DFT results

## WTe<sub>2</sub>, I incorporated on the Te sublattice in a sheet, 1 in 24
PBEsol results
remark: doubtful
mean distance from the doped site to its 3 nearest neighbours: 2.784 Å